CsRbSn2Cl6 in P4/mmm was studied in GGA-PBEsol, where its hole eff. mass (directional harmonic avg.) equals 0.060 m₀. silver thiophosphate (Ag3PS4) in I-42m was studied in GGA-PBEsol (remark: doubtful), where its hole eff. mass (directional harmonic avg.) equals 0.765 m₀. Within GGA-PBEsol, LiBaGaP2 in I-4m2 (ε_[001] = -1%, uniaxial) (remark: doubtful: the gap is so narrow that the bands may be inverted) is found to have a hole eff. mass (directional harmonic avg.) of 0.248 m₀. ordered Na0.5Li0.5H in P4/mmm (under biaxial strain of +2% in the (001) plane) was studied in GGA-PBEsol, where its hole eff. mass (directional harmonic avg.) equals 0.681 m₀, its energy relative to the unstrained structure equals 1.223 meV atom⁻¹ and its mean in-plane normal stress in the tension-positive convention equals 1.297 GPa.